Simulation summary

PBEsol predicts that RuNiSi2 (space group P21) has an E_form of -0.69 eV per atom. EAM (force field) gives Ti3MoAl8 (space group Imm2) (+3% (001) biaxial strain) an average volume per atom of 17.5 Å^3/atom. revPBE+D3 predicts that CdZn2Te3 (space group C2221) (+2.25% (100) biaxial strain, out-of-plane dimension fixed) has an electron band mass of 0.08 m0. PBEsol predicts that ordered MgS0.5Se0.5 (space group P3m1) (uniaxially strained by +2% along [0001]) has a mean ε_trans of -0.627 %.